At the HSE level, a neutral La vacancy in LaRh2P2 (P4/nmm) (40-atom cell) shows a density of states within about 0.4 eV of the Fermi level of 0.408 states/eV per atom.